Relaxed structures from a DFT study of a Si vacancy near the interface of pseudomorphic Si on Si0.75Ge0.25(001)

They can include metastable forms and reference structures, such as a clean host or a free molecule. Learned potentials proposed many of the starting structures, and made any amorphous part.

A periodic cell (Ge30Si209, charge -2), relaxed in r2SCAN:
239
Lattice="12.287 0 0 0 12.287 0 0 0 32.6992" pbc="T T T"
Si 7.985 0.61 0.685
Si 11.667 1.877 0.69
Si 3.063 3.067 0.707
Si 6.74 4.332 0.687
Ge 10.438 5.531 0.713
Si 1.845 6.752 0.708
Si 5.52 8.005 0.704
Ge 9.205 9.226 0.711
Ge 0.633 10.411 0.688
Si 4.306 11.678 0.712
Si 6.162 6.168 2.05
Ge 0.012 0.029 2.08
Si 3.692 1.23 2.073
Ge 7.376 2.468 2.076
Si 11.07 3.669 2.1
Si 2.43 4.898 2.056
Si 9.84 7.379 2.114
Si 1.241 8.562 2.102
Si 4.901 9.831 2.081
Si 8.55 11.082 2.082
Si 0.613 4.307 3.45
Ge 4.292 5.541 3.431
Si 7.987 6.767 3.429
Si 1.883 0.609 3.456
Si 5.522 1.808 3.451
Si 9.249 3.053 3.466
Si 11.69 7.961 3.467
Si 3.07 9.213 3.458
Si 6.734 10.441 3.453
Ge 10.404 11.669 3.485
Ge 8.616 4.914 4.841
Si 0.01 6.123 4.843
Si 3.649 7.377 4.831
Si 7.364 8.584 4.78
Si 11.076 9.791 4.814
Si 2.491 11.067 4.81
Si 6.146 12.28 4.825
Si 9.814 1.247 4.877
Ge 1.228 2.447 4.856
Ge 4.92 3.649 4.866
Si 7.967 0.629 6.202
Si 11.649 1.824 6.249
Si 6.778 4.273 6.249
Si 10.488 5.496 6.234
Si 1.846 6.723 6.211
Ge 5.534 7.937 6.194
Ge 9.224 9.149 6.185
Ge 0.63 10.443 6.203
Si 4.306 11.704 6.183
Si 3.069 3.055 6.271
Si 0.006 0.008 7.617
Si 3.703 1.212 7.605
Si 7.383 2.439 7.601
Si 11.071 3.66 7.617
Si 2.459 4.894 7.608
Si 6.14 6.082 7.611
Si 9.822 7.296 7.592
Si 1.226 8.556 7.56
Ge 4.93 9.857 7.581
Ge 8.623 11.06 7.591
Si 7.99 6.685 8.942
Si 1.858 0.604 8.962
Si 5.548 1.836 8.963
Si 9.227 3.022 8.972
Si 0.629 4.267 8.984
Si 4.308 5.453 8.975
Ge 11.672 7.96 8.975
Ge 3.04 9.198 8.975
Si 6.78 10.429 8.973
Si 10.483 11.654 8.994
Si 9.845 1.185 10.347
Si 1.27 2.429 10.342
Si 8.578 4.856 10.309
Ge 7.396 8.559 10.335
Si 2.409 11.057 10.343
Si 4.914 3.626 10.37
Si 0.034 6.099 10.351
Ge 3.698 7.3 10.377
Si 11.07 9.825 10.377
Ge 6.202 12.282 10.365
Ge 11.717 1.746 11.738
Si 6.77 4.255 11.705
Ge 10.424 5.519 11.691
Si 5.564 7.917 11.74
Si 9.236 9.215 11.735
Si 0.628 10.396 11.738
Ge 4.272 11.657 11.721
Si 8.071 0.579 11.78
Si 3.072 3.008 11.754
Si 1.831 6.699 11.759
Si 7.411 2.438 13.078
Ge 11.07 3.649 13.123
Si 2.472 4.859 13.1
Si 6.163 6.083 13.088
Si 9.8 7.373 13.077
Si 1.26 8.565 13.091
Ge 4.94 9.774 13.114
Si 3.621 1.161 13.163
Si 8.687 11.018 13.163
Si 0.037 12.175 13.17
Si 4.313 5.504 14.446
Si 7.985 6.738 14.449
Ge 5.535 1.82 14.456
Si 9.204 3.047 14.487
Si 0.659 4.232 14.47
Ge 11.652 7.98 14.455
Si 3.077 9.175 14.489
Si 6.807 10.432 14.471
Si 1.849 0.408 14.591
Si 10.554 11.52 14.588
Ge 9.864 1.169 15.849
Si 4.917 3.699 15.828
Si 8.609 4.906 15.821
Ge 0.053 6.091 15.835
Si 3.672 7.329 15.802
Si 7.373 8.582 15.812
Si 6.16 12.251 15.833
Ge 1.247 2.364 15.854
Si 2.389 10.817 16.043
Si 11.246 9.714 16.069
Si 5.505 8.011 17.146
Si 7.971 0.586 17.201
Si 3.078 3.146 17.198
Si 6.756 4.319 17.169
Si 10.443 5.492 17.188
Si 1.783 7.051 17.191
Si 9.216 9.184 17.153
Si 4.297 11.673 17.15
Si 11.723 1.689 17.276
Si 0.927 9.531 17.855
Si 3.671 1.255 18.511
Si 7.365 2.466 18.516
Si 11.073 3.628 18.523
Si 2.408 5.075 18.459
Si 6.123 6.176 18.506
Si 9.822 7.37 18.529
Si 4.909 9.864 18.526
Si 8.62 11.038 18.532
Si 0.093 12.013 18.539
Si 11.734 8.22 19.634
Si 2.881 9.373 19.637
Si 0.606 4.387 19.835
Si 4.252 5.603 19.836
Si 1.812 0.663 19.867
Si 5.509 1.877 19.86
Si 9.205 3.093 19.869
Si 7.964 6.784 19.859
Si 6.758 10.466 19.864
Si 10.456 11.708 19.878
Si 12.282 6.319 21.065
Si 3.582 7.518 21.07
Si 6.135 0.031 21.211
Si 9.812 1.258 21.215
Si 1.221 2.534 21.185
Si 4.887 3.747 21.186
Si 8.586 4.951 21.202
Si 7.353 8.629 21.215
Si 11.025 9.851 21.197
Si 2.465 11.112 21.191
Si 11.667 1.899 22.54
Si 3.056 3.126 22.55
Si 6.735 4.344 22.546
Si 10.463 5.625 22.481
Si 1.816 6.834 22.49
Si 5.449 8.047 22.489
Si 0.6 10.49 22.526
Si 7.972 0.652 22.565
Si 9.196 9.249 22.564
Si 4.287 11.715 22.56
Si 12.277 0.044 23.889
Si 3.675 1.278 23.902
Si 7.35 2.502 23.904
Si 11.055 3.765 23.861
Si 2.435 4.988 23.868
Si 6.096 6.204 23.866
Si 9.815 7.408 23.899
Si 1.211 8.651 23.885
Si 4.899 9.868 23.9
Si 8.584 11.094 23.914
Si 9.21 3.128 25.229
Si 0.604 4.354 25.236
Si 4.275 5.575 25.24
Si 7.956 6.795 25.232
Si 11.662 8.026 25.248
Si 3.053 9.253 25.249
Si 1.83 0.656 25.25
Si 5.513 1.884 25.262
Si 6.741 10.474 25.26
Si 10.437 11.715 25.252
Si 6.126 0.033 26.61
Si 9.821 1.278 26.596
Si 1.216 2.505 26.597
Si 4.894 3.73 26.602
Si 8.575 4.952 26.596
Si 12.274 6.183 26.607
Si 3.671 7.411 26.604
Si 7.363 8.63 26.607
Si 11.05 9.867 26.607
Si 2.446 11.097 26.605
Si 7.977 0.648 27.954
Si 11.665 1.881 27.958
Si 3.059 3.106 27.961
Si 6.74 4.327 27.96
Si 10.425 5.558 27.954
Si 1.834 6.789 27.962
Si 5.52 8.01 27.958
Si 9.208 9.244 27.961
Si 0.608 10.474 27.962
Si 4.286 11.702 27.967
Si 12.282 0.031 29.313
Si 3.674 1.26 29.321
Si 7.355 2.481 29.318
Si 11.044 3.717 29.322
Si 2.448 4.945 29.319
Si 6.127 6.166 29.318
Si 9.816 7.395 29.314
Si 1.224 8.63 29.319
Si 4.91 9.851 29.312
Si 8.593 11.09 29.315
Si 1.837 0.634 30.678
Si 5.518 1.861 30.684
Si 9.2 3.086 30.674
Si 0.611 4.323 30.675
Si 4.289 5.548 30.684
Si 7.971 6.776 30.669
Si 11.666 7.999 30.663
Si 3.077 9.227 30.675
Si 6.749 10.465 30.67
Si 10.442 11.699 30.668
Si 6.137 0.011 32.038
Si 9.826 1.244 32.038
Si 1.223 2.476 32.035
Si 4.897 3.702 32.044
Si 8.569 4.926 32.019
Si 0.014 6.169 32.028
Si 3.679 7.386 32.048
Si 7.339 8.61 32.022
Si 11.05 9.842 32.001
Si 2.49 11.077 32.02

A periodic cell (Ge30Si209, charge -2), relaxed in r2SCAN:
239
Lattice="12.287 0 0 0 12.287 0 0 0 32.6992" pbc="T T T"
Si 7.983 0.601 0.685
Si 11.665 1.868 0.689
Si 3.059 3.059 0.708
Si 6.737 4.324 0.687
Ge 10.433 5.522 0.709
Si 1.84 6.744 0.705
Si 5.514 7.996 0.705
Ge 9.198 9.214 0.709
Ge 0.627 10.402 0.687
Si 4.304 11.67 0.713
Ge 0.016 0.026 2.08
Si 3.696 1.228 2.074
Ge 7.381 2.466 2.076
Si 11.073 3.667 2.098
Si 2.432 4.897 2.055
Si 6.165 6.166 2.05
Si 9.843 7.376 2.112
Si 1.244 8.56 2.101
Si 4.906 9.83 2.082
Si 8.554 11.079 2.08
Si 0.614 4.316 3.448
Ge 4.293 5.55 3.429
Si 7.99 6.777 3.429
Si 1.887 0.617 3.457
Si 5.526 1.817 3.451
Si 9.253 3.061 3.466
Si 11.692 7.971 3.464
Si 3.074 9.223 3.456
Si 6.739 10.453 3.452
Ge 10.408 11.677 3.485
Si 6.159 0.01 4.827
Ge 8.625 4.929 4.839
Si 0.018 6.139 4.84
Si 3.661 7.393 4.828
Si 7.379 8.604 4.779
Si 11.088 9.806 4.814
Si 2.504 11.081 4.812
Si 9.824 1.261 4.878
Ge 1.237 2.462 4.854
Ge 4.93 3.666 4.863
Si 7.978 0.656 6.207
Si 6.786 4.3 6.246
Si 10.494 5.524 6.231
Si 1.856 6.752 6.204
Ge 5.549 7.967 6.188
Ge 9.238 9.178 6.188
Ge 0.641 10.47 6.204
Si 4.319 11.729 6.186
Si 11.658 1.85 6.25
Si 3.077 3.082 6.266
Si 0.024 0.038 7.619
Si 3.716 1.245 7.602
Si 7.395 2.475 7.601
Si 11.084 3.695 7.613
Si 2.476 4.931 7.597
Si 6.165 6.122 7.603
Si 9.838 7.328 7.594
Si 1.245 8.587 7.559
Ge 4.955 9.887 7.583
Ge 8.646 11.095 7.599
Si 8.009 6.726 8.95
Si 1.875 0.646 8.964
Si 5.558 1.879 8.96
Si 9.239 3.075 8.971
Si 0.645 4.317 8.971
Si 4.328 5.509 8.955
Ge 11.69 8 8.973
Ge 3.061 9.239 8.973
Si 6.805 10.464 8.982
Si 10.504 11.704 9.006
Si 9.864 1.253 10.349
Si 1.292 2.49 10.326
Si 4.943 3.698 10.344
Si 8.608 4.91 10.325
Si 0.061 6.147 10.35
Si 2.436 11.101 10.342
Ge 6.218 0.038 10.358
Ge 3.726 7.348 10.374
Ge 7.425 8.598 10.354
Si 11.092 9.867 10.378
Ge 11.736 1.854 11.733
Si 3.102 3.103 11.712
Si 6.788 4.314 11.703
Ge 10.462 5.584 11.708
Si 0.65 10.452 11.731
Ge 4.299 11.696 11.727
Si 8.08 0.643 11.767
Si 1.858 6.756 11.754
Si 5.585 7.961 11.754
Si 9.272 9.258 11.754
Si 3.68 1.274 13.088
Si 7.433 2.501 13.074
Si 2.505 4.93 13.102
Si 6.197 6.133 13.105
Si 9.857 7.428 13.12
Si 1.293 8.623 13.089
Ge 4.963 9.811 13.145
Si 8.682 11.08 13.137
Si 0.044 12.266 13.114
Ge 11.123 3.751 13.176
Si 1.877 0.602 14.443
Ge 5.567 1.862 14.455
Si 9.219 3.13 14.484
Si 0.718 4.39 14.54
Si 4.342 5.543 14.456
Si 8.03 6.781 14.464
Ge 11.728 8.053 14.509
Si 3.086 9.208 14.514
Si 6.846 10.46 14.495
Si 10.537 11.648 14.52
Ge 9.839 1.247 15.832
Ge 1.268 2.46 15.836
Si 4.951 3.727 15.841
Si 3.746 7.361 15.842
Si 7.459 8.614 15.841
Si 2.465 11.08 15.831
Si 6.167 12.276 15.841
Si 8.653 4.967 15.852
Ge 0.165 6.255 16.008
Si 11.215 9.879 15.979
Si 7.975 0.603 17.204
Si 11.68 1.868 17.22
Si 3.131 3.077 17.205
Si 6.794 4.336 17.188
Si 10.489 5.58 17.237
Si 5.585 8.021 17.158
Si 9.299 9.225 17.209
Si 4.32 11.644 17.16
Si 0.833 10.383 17.398
Si 2.059 6.969 17.453
Si 12.276 0.001 18.515
Si 3.68 1.197 18.521
Si 7.368 2.463 18.529
Si 2.51 4.921 18.538
Si 6.175 6.175 18.535
Si 4.649 9.726 18.506
Si 8.536 11.025 18.543
Si 11.07 3.71 18.555
Si 9.986 7.438 18.608
Si 2.218 8.908 19.213
Si 6.599 10.377 19.807
Si 1.81 0.609 19.881
Si 5.515 1.822 19.87
Si 9.211 3.07 19.882
Si 0.633 4.333 19.888
Si 4.324 5.525 19.904
Si 8.045 6.788 19.869
Si 11.952 8.084 19.88
Si 10.414 11.644 19.869
Si 3.48 7.44 21.005
Si 2.311 10.867 20.989
Si 9.798 1.204 21.214
Si 1.208 2.463 21.215
Si 4.906 3.662 21.223
Si 8.58 4.916 21.221
Si 12.257 6.168 21.232
Si 7.294 8.593 21.199
Si 11.018 9.792 21.223
Si 6.082 12.229 21.187
Si 5.37 7.977 22.437
Si 4.166 11.567 22.423
Si 7.933 0.58 22.544
Si 9.148 9.207 22.547
Si 0.57 10.446 22.542
Si 11.644 1.833 22.562
Si 3.047 3.057 22.566
Si 6.734 4.288 22.567
Si 10.421 5.517 22.567
Si 1.831 6.731 22.551
Si 3.631 1.151 23.84
Si 6.06 6.161 23.849
Si 4.851 9.805 23.85
Si 7.339 2.429 23.903
Si 11.024 3.672 23.917
Si 2.431 4.901 23.917
Si 9.783 7.366 23.9
Si 1.194 8.589 23.885
Si 8.559 11.043 23.912
Si 12.256 12.274 23.912
Si 5.474 1.795 25.218
Si 7.921 6.753 25.223
Si 11.639 7.979 25.246
Si 3.033 9.203 25.242
Si 6.696 10.424 25.229
Si 1.813 0.601 25.254
Si 9.18 3.047 25.262
Si 0.586 4.286 25.264
Si 4.271 5.514 25.256
Si 10.408 11.663 25.26
Si 9.8 1.213 26.623
Si 1.206 2.446 26.614
Si 4.884 3.653 26.586
Si 8.551 4.906 26.589
Si 12.254 6.137 26.607
Si 3.656 7.364 26.602
Si 7.332 8.591 26.593
Si 11.03 9.819 26.609
Si 2.431 11.045 26.605
Si 6.103 12.265 26.598
Si 10.403 5.518 27.95
Si 7.949 0.596 27.96
Si 11.651 1.832 27.97
Si 3.051 3.063 27.963
Si 6.722 4.274 27.952
Si 1.817 6.752 27.96
Si 5.5 7.973 27.956
Si 9.181 9.206 27.954
Si 0.591 10.435 27.962
Si 4.27 11.662 27.966
Si 3.668 1.224 29.324
Si 7.346 2.441 29.319
Si 11.034 3.682 29.319
Si 2.441 4.912 29.315
Si 6.112 6.125 29.307
Si 9.799 7.361 29.308
Si 1.213 8.596 29.319
Si 4.898 9.817 29.314
Si 8.577 11.049 29.318
Si 12.274 12.278 29.322
Si 1.83 0.609 30.681
Si 5.509 1.837 30.688
Si 9.192 3.058 30.674
Si 0.602 4.299 30.671
Si 4.279 5.524 30.682
Si 7.956 6.746 30.662
Si 11.651 7.974 30.659
Si 3.065 9.204 30.675
Si 6.736 10.436 30.674
Si 10.429 11.671 30.669
Si 9.824 1.224 32.038
Si 1.221 2.458 32.034
Si 4.893 3.684 32.045
Si 8.564 4.905 32.016
Si 0.009 6.15 32.023
Si 3.676 7.368 32.048
Si 7.332 8.585 32.021
Si 11.044 9.82 32
Si 2.488 11.058 32.023
Si 6.135 12.279 32.04

A periodic cell (Ge30Si209, charge -2), relaxed in r2SCAN:
239
Lattice="12.287 0 0 0 12.287 0 0 0 32.6992" pbc="T T T"
Si 7.99 0.599 0.684
Si 11.673 1.866 0.688
Si 3.069 3.056 0.707
Si 6.744 4.321 0.686
Ge 10.441 5.521 0.711
Si 1.848 6.742 0.705
Si 5.521 7.993 0.703
Ge 9.206 9.214 0.71
Ge 0.635 10.401 0.689
Si 4.31 11.667 0.713
Si 6.164 6.163 2.049
Ge 0.012 0.024 2.082
Si 3.692 1.225 2.074
Ge 7.378 2.463 2.075
Si 11.071 3.664 2.097
Si 2.43 4.894 2.053
Si 9.841 7.375 2.112
Si 1.242 8.557 2.101
Si 4.903 9.826 2.081
Si 8.551 11.078 2.081
Si 0.606 4.321 3.447
Ge 4.287 5.553 3.427
Si 7.984 6.78 3.427
Si 1.876 0.622 3.457
Si 5.518 1.819 3.45
Si 9.246 3.064 3.464
Si 11.686 7.975 3.466
Si 3.066 9.227 3.456
Si 6.73 10.455 3.452
Ge 10.399 11.681 3.488
Si 6.139 0.012 4.826
Ge 8.609 4.932 4.837
Si 0.002 6.143 4.84
Si 3.644 7.395 4.824
Si 7.363 8.606 4.778
Si 11.072 9.81 4.817
Si 2.483 11.086 4.81
Si 9.804 1.265 4.88
Ge 1.214 2.467 4.855
Ge 4.911 3.667 4.86
Si 7.952 0.663 6.207
Si 6.763 4.308 6.24
Si 10.474 5.532 6.232
Si 1.835 6.762 6.204
Ge 5.526 7.974 6.185
Ge 9.216 9.185 6.19
Ge 0.619 10.483 6.208
Si 4.292 11.741 6.183
Si 11.63 1.862 6.255
Si 3.051 3.094 6.261
Si 12.28 0.055 7.625
Si 3.679 1.259 7.597
Si 7.359 2.483 7.598
Si 11.046 3.707 7.622
Si 2.445 4.94 7.596
Si 6.131 6.125 7.598
Si 9.809 7.334 7.596
Si 1.215 8.597 7.559
Ge 4.916 9.894 7.573
Ge 8.613 11.103 7.6
Si 7.97 6.731 8.943
Si 1.84 0.671 8.97
Si 5.512 1.905 8.954
Si 9.189 3.091 8.977
Si 0.611 4.333 8.973
Si 4.291 5.522 8.957
Ge 11.656 8.014 8.974
Ge 3.025 9.253 8.973
Si 6.759 10.475 8.968
Si 10.466 11.723 9.008
Ge 6.161 0.057 10.331
Si 1.257 2.518 10.341
Si 8.537 4.918 10.338
Ge 7.368 8.604 10.332
Si 2.391 11.119 10.338
Si 9.821 1.273 10.354
Si 4.891 3.715 10.357
Si 0.017 6.159 10.352
Ge 3.677 7.359 10.374
Si 11.049 9.884 10.375
Si 8.006 0.67 11.739
Ge 11.695 1.887 11.741
Si 3.054 3.148 11.745
Si 6.707 4.348 11.743
Ge 10.403 5.584 11.69
Si 5.536 7.972 11.748
Si 9.207 9.271 11.721
Si 0.607 10.472 11.73
Ge 4.252 11.724 11.717
Si 1.81 6.774 11.76
Si 0.007 0.006 13.112
Si 3.633 1.297 13.09
Si 7.368 2.51 13.076
Si 9.771 7.431 13.068
Si 1.234 8.639 13.087
Ge 4.913 9.83 13.115
Si 8.6 11.103 13.085
Ge 11.081 3.783 13.193
Si 2.444 4.977 13.155
Si 6.073 6.17 13.166
Si 7.965 6.782 14.445
Ge 11.635 8.011 14.441
Si 10.443 11.68 14.44
Si 1.838 0.646 14.46
Ge 5.499 1.902 14.476
Si 9.168 3.124 14.467
Si 3.054 9.23 14.489
Si 6.787 10.476 14.47
Si 0.65 4.464 14.593
Si 4.197 5.67 14.595
Si 6.125 0.003 15.832
Ge 9.811 1.246 15.816
Si 8.572 4.945 15.819
Si 7.393 8.619 15.81
Si 11.076 9.879 15.814
Si 2.429 11.083 15.798
Ge 1.236 2.515 15.854
Si 4.859 3.78 15.864
Si 3.494 7.515 16.049
Ge 0.121 6.356 16.088
Si 5.532 8.023 17.135
Si 7.957 0.595 17.191
Si 11.69 1.78 17.213
Si 6.739 4.33 17.175
Si 10.424 5.498 17.163
Si 9.249 9.191 17.157
Si 0.712 10.187 17.153
Si 4.272 11.689 17.164
Si 3.042 3.24 17.265
Si 1.559 7.767 17.921
Si 3.67 1.284 18.505
Si 7.364 2.461 18.515
Si 11.072 3.654 18.528
Si 2.363 5.193 18.544
Si 6.117 6.167 18.521
Si 9.839 7.328 18.525
Si 4.927 9.832 18.517
Si 8.616 11.025 18.512
Si 0.056 12.13 18.457
Si 11.863 7.837 19.643
Si 3.029 8.996 19.649
Si 1.853 0.539 19.832
Si 10.493 11.599 19.832
Si 5.531 1.819 19.865
Si 9.226 3.034 19.862
Si 0.646 4.256 19.872
Si 4.289 5.491 19.878
Si 7.983 6.737 19.858
Si 6.775 10.418 19.861
Si 11.156 9.688 21.074
Si 2.461 10.895 21.068
Si 9.852 1.165 21.187
Si 1.232 2.385 21.189
Si 4.928 3.655 21.214
Si 8.605 4.884 21.208
Si 12.281 6.094 21.192
Si 3.718 7.346 21.2
Si 7.385 8.571 21.214
Si 6.155 12.252 21.202
Si 8.007 0.567 22.547
Si 3.073 3.02 22.541
Si 1.854 6.717 22.53
Si 9.288 9.156 22.49
Si 0.637 10.374 22.491
Si 4.281 11.581 22.483
Si 11.682 1.792 22.55
Si 6.771 4.259 22.564
Si 10.453 5.492 22.557
Si 5.545 7.954 22.565
Si 3.685 1.154 23.861
Si 7.394 2.411 23.904
Si 11.066 3.642 23.901
Si 2.463 4.875 23.89
Si 6.157 6.107 23.911
Si 9.842 7.335 23.9
Si 1.242 8.557 23.886
Si 4.927 9.796 23.899
Si 8.645 10.998 23.87
Si 0.016 12.219 23.871
Si 1.849 0.568 25.235
Si 5.531 1.786 25.227
Si 4.305 5.489 25.249
Si 3.079 9.182 25.247
Si 6.785 10.406 25.234
Si 10.465 11.629 25.244
Si 9.229 3.031 25.262
Si 0.623 4.266 25.251
Si 8 6.726 25.259
Si 11.687 7.954 25.25
Si 9.847 1.188 26.608
Si 1.239 2.419 26.597
Si 4.921 3.638 26.59
Si 8.611 4.88 26.611
Si 0.008 6.111 26.608
Si 3.692 7.339 26.601
Si 7.382 8.57 26.607
Si 11.07 9.795 26.61
Si 2.467 11.025 26.604
Si 6.162 12.248 26.596
Si 7.995 0.586 27.959
Si 11.687 1.816 27.964
Si 3.081 3.041 27.955
Si 6.758 4.265 27.955
Si 10.45 5.5 27.965
Si 1.85 6.734 27.961
Si 5.534 7.958 27.955
Si 9.222 9.192 27.965
Si 0.625 10.42 27.962
Si 4.312 11.645 27.955
Si 3.697 1.205 29.317
Si 7.376 2.43 29.318
Si 11.068 3.662 29.325
Si 2.467 4.891 29.312
Si 6.14 6.113 29.31
Si 9.83 7.346 29.316
Si 1.239 8.58 29.319
Si 4.923 9.802 29.311
Si 8.607 11.038 29.322
Si 0.014 12.264 29.319
Si 1.854 0.598 30.677
Si 5.532 1.827 30.683
Si 9.215 3.052 30.675
Si 0.628 4.287 30.674
Si 4.3 5.513 30.679
Si 7.978 6.74 30.665
Si 11.675 7.966 30.663
Si 3.086 9.195 30.674
Si 6.757 10.429 30.672
Si 10.453 11.665 30.671
Si 9.837 1.217 32.039
Si 1.237 2.446 32.034
Si 4.907 3.674 32.042
Si 8.578 4.898 32.017
Si 0.023 6.14 32.025
Si 3.688 7.358 32.045
Si 7.345 8.58 32.021
Si 11.058 9.813 32.002
Si 2.5 11.049 32.022
Si 6.147 12.271 32.039

A periodic cell (Ge30Si209, charge -1, net moment 1 μB), relaxed in r2SCAN:
239
Lattice="12.287 0 0 0 12.287 0 0 0 32.6992" pbc="T T T"
Si 7.99 0.606 0.684
Si 11.673 1.873 0.689
Si 3.07 3.063 0.707
Si 6.745 4.329 0.686
Ge 10.441 5.528 0.712
Si 1.85 6.749 0.706
Si 5.525 8.002 0.701
Ge 9.208 9.222 0.71
Ge 0.638 10.408 0.687
Si 4.313 11.675 0.71
Si 6.164 6.167 2.048
Ge 0.013 0.026 2.08
Si 3.694 1.228 2.073
Ge 7.377 2.466 2.075
Si 11.069 3.667 2.098
Si 2.43 4.897 2.054
Si 9.84 7.377 2.113
Si 1.242 8.56 2.101
Si 4.903 9.83 2.08
Si 8.55 11.08 2.081
Si 0.608 4.313 3.447
Ge 4.29 5.546 3.428
Si 7.984 6.771 3.429
Si 1.881 0.613 3.455
Si 5.521 1.812 3.45
Si 9.246 3.056 3.465
Si 11.687 7.967 3.464
Si 3.069 9.218 3.454
Si 6.732 10.445 3.452
Ge 10.402 11.674 3.485
Si 6.142 -0.001 4.825
Ge 8.608 4.919 4.84
Si 0.001 6.13 4.84
Si 3.644 7.382 4.826
Si 7.359 8.59 4.78
Si 11.07 9.796 4.813
Si 2.487 11.072 4.808
Si 9.806 1.252 4.878
Ge 1.219 2.454 4.851
Ge 4.913 3.655 4.862
Si 7.957 0.641 6.206
Si 11.638 1.838 6.247
Si 6.766 4.284 6.248
Si 10.474 5.511 6.233
Si 1.836 6.737 6.204
Ge 5.526 7.946 6.191
Ge 9.216 9.162 6.187
Ge 0.622 10.457 6.2
Si 4.298 11.714 6.182
Si 3.056 3.069 6.263
Si 12.281 0.022 7.614
Si 3.684 1.226 7.595
Si 7.366 2.453 7.603
Si 11.056 3.677 7.614
Si 2.446 4.911 7.598
Si 6.128 6.094 7.61
Si 9.805 7.31 7.596
Si 1.214 8.569 7.555
Ge 4.921 9.866 7.577
Ge 8.611 11.073 7.596
Si 1.842 0.624 8.959
Si 5.519 1.856 8.956
Si 9.209 3.05 8.971
Si 0.615 4.293 8.973
Si 4.288 5.473 8.97
Si 7.969 6.703 8.95
Ge 11.658 7.978 8.97
Ge 3.026 9.216 8.968
Si 6.765 10.44 8.977
Si 10.471 11.678 8.995
Ge 6.159 0.01 10.349
Si 9.826 1.217 10.341
Si 1.256 2.46 10.329
Si 8.559 4.879 10.321
Si 0.021 6.121 10.347
Si 2.386 11.074 10.335
Si 4.889 3.649 10.364
Ge 3.678 7.322 10.372
Ge 7.37 8.572 10.352
Si 11.05 9.842 10.372
Si 8.023 0.617 11.74
Ge 11.702 1.806 11.726
Si 6.736 4.283 11.704
Ge 10.415 5.548 11.693
Si 9.222 9.23 11.737
Si 0.605 10.418 11.731
Ge 4.238 11.666 11.725
Si 3.049 3.041 11.751
Si 1.815 6.722 11.755
Si 5.526 7.937 11.758
Si 3.602 1.189 13.148
Si 7.38 2.46 13.062
Ge 11.071 3.7 13.146
Si 2.462 4.896 13.107
Si 6.134 6.105 13.102
Si 9.801 7.394 13.095
Si 1.235 8.586 13.09
Ge 4.877 9.786 13.147
Si 8.602 11.055 13.102
Si 0.003 12.221 13.128
Si 7.973 6.753 14.44
Ge 5.516 1.824 14.451
Si 9.17 3.095 14.46
Si 0.661 4.326 14.506
Si 4.288 5.523 14.476
Ge 11.662 8.001 14.487
Si 3.012 9.154 14.543
Si 6.765 10.445 14.463
Si 10.444 11.642 14.47
Si 1.802 0.473 14.554
Ge 9.791 1.225 15.823
Ge 1.236 2.421 15.841
Si 4.92 3.697 15.828
Si 8.601 4.933 15.815
Si 7.346 8.59 15.787
Si 6.104 12.241 15.838
Si 3.646 7.324 15.887
Si 11.036 9.846 15.892
Ge 0.111 6.181 15.959
Si 2.334 10.887 16.009
Si 5.529 7.98 17.149
Si 9.154 9.216 17.143
Si 7.927 0.593 17.197
Si 11.649 1.842 17.212
Si 3.116 3.054 17.195
Si 6.765 4.312 17.167
Si 10.435 5.537 17.182
Si 4.263 11.609 17.192
Si 1.913 6.927 17.457
Si 0.456 10.216 17.5
Si 3.692 1.197 18.525
Si 7.363 2.465 18.522
Si 11.057 3.703 18.538
Si 2.503 4.912 18.507
Si 6.16 6.154 18.514
Si 9.84 7.414 18.493
Si 4.92 9.791 18.538
Si 8.586 11.055 18.531
Si 12.253 12.277 18.549
Si 11.808 8.249 19.518
Si 2.985 9.098 19.675
Si 0.642 4.34 19.846
Si 1.834 0.607 19.868
Si 5.529 1.837 19.874
Si 9.207 3.093 19.872
Si 4.329 5.521 19.878
Si 8.005 6.787 19.859
Si 6.755 10.44 19.875
Si 10.407 11.723 19.894
Si 0.068 6.325 21.018
Si 11.082 9.846 21.141
Si 2.463 10.974 21.114
Si 9.808 1.267 21.236
Si 1.235 2.479 21.202
Si 4.939 3.687 21.223
Si 8.619 4.951 21.205
Si 3.705 7.405 21.164
Si 7.385 8.611 21.221
Si 6.144 12.283 21.22
Si 10.515 5.624 22.453
Si 1.858 6.796 22.501
Si 5.534 7.996 22.549
Si 9.249 9.225 22.531
Si 0.627 10.454 22.514
Si 4.274 11.652 22.519
Si 7.978 0.627 22.578
Si 11.682 1.868 22.555
Si 3.079 3.084 22.557
Si 6.782 4.316 22.566
Si 0.015 0.008 23.886
Si 3.687 1.222 23.887
Si 7.381 2.475 23.921
Si 11.089 3.755 23.852
Si 2.455 4.946 23.877
Si 6.152 6.159 23.907
Si 9.856 7.39 23.885
Si 1.238 8.619 23.882
Si 4.92 9.839 23.897
Si 8.624 11.063 23.899
Si 9.245 3.111 25.23
Si 0.626 4.327 25.245
Si 4.299 5.546 25.245
Si 8.008 6.77 25.244
Si 11.69 8.004 25.249
Si 3.075 9.228 25.248
Si 6.769 10.451 25.246
Si 1.848 0.626 25.251
Si 5.527 1.849 25.251
Si 10.463 11.687 25.251
Si 6.153 0.008 26.603
Si 9.851 1.257 26.593
Si 1.235 2.476 26.6
Si 4.91 3.697 26.599
Si 8.611 4.929 26.606
Si 0.008 6.161 26.61
Si 3.69 7.386 26.604
Si 7.386 8.61 26.602
Si 11.071 9.843 26.609
Si 2.465 11.07 26.606
Si 7.999 0.633 27.948
Si 11.685 1.86 27.963
Si 3.076 3.085 27.962
Si 6.758 4.308 27.953
Si 10.451 5.539 27.964
Si 1.851 6.771 27.965
Si 5.539 7.992 27.952
Si 9.225 9.229 27.962
Si 0.626 10.455 27.964
Si 4.308 11.682 27.962
Si 0.012 0.012 29.317
Si 3.692 1.24 29.319
Si 7.372 2.465 29.314
Si 11.064 3.698 29.327
Si 2.463 4.926 29.319
Si 6.141 6.148 29.312
Si 9.83 7.38 29.316
Si 1.238 8.613 29.321
Si 4.926 9.833 29.309
Si 8.61 11.076 29.312
Si 1.852 0.622 30.678
Si 5.531 1.851 30.682
Si 9.213 3.075 30.674
Si 0.626 4.311 30.678
Si 4.301 5.537 30.681
Si 7.98 6.765 30.666
Si 11.676 7.989 30.665
Si 3.09 9.217 30.674
Si 6.762 10.455 30.667
Si 10.454 11.688 30.669
Si 6.146 0.002 32.036
Si 9.834 1.235 32.038
Si 1.234 2.465 32.036
Si 4.906 3.692 32.042
Si 8.576 4.917 32.018
Si 0.021 6.159 32.028
Si 3.688 7.377 32.047
Si 7.347 8.601 32.019
Si 11.058 9.832 32.002
Si 2.5 11.067 32.02
